Simulation summary

crystal  system  theory  length of the newly formed Si-Cl bond in the product [Å]  length of the newly formed Si-H bond in the product [Å]
Si(111), with one H on each top Si atom  etch step (*Si)2SiCl2 + HCl(g) → (*Si)SiCl3 + *SiH (HCl breaking the Si-Si back bond; once the site has reacted with 1 HCl), 1.15 nm² cell  r2SCAN+rVV10  2.05  1.48